Crystal	System	Method	Remark	Average first-shell distance around beryllium [angstrom]	Be off-center displacement [angstrom]	avg. NN bond length of the replaced host atom (undoped) [angstrom]
Si (Fd-3m) substitutionally doped with 1.5×10²¹ cm⁻³ Be (3.12 at.%)	regular array of uncharged dopant atoms, r2SCAN-optimized cell of the undoped host, site point group -43m	r2SCAN	not checked against measurements	2.249	0.00	2.357